First-principles data

Compound, Symmetry, Method, Assured complexity factor of the electrons in HSE06, Assured density-of-states mass of the electrons in HSE06 [mₑ], "Least vertical distance from the electrons' band to the next, near its edge, in HSE06, up to 5 eV [eV]", Mean mass of the heavier carrier in HSE06 [mₑ]
thallium bismuth selenide (TlBiSe2), "R-3m, No. 166", hybrid DFT (HSE06), 0.8, 0.12, 1.54, 0.18